1T-PtTe₂, Ru_Pt, 1 in 9 by HSE => density of states within about 0.4 eV of the Fermi level 0.222 states/eV per atom
Ti₃Te (space group Pm3̄n, #223), V_Ti[0], 32-atom cell by r²SCAN => density of states within about 0.4 eV of the Fermi level 1.207 states/eV per atom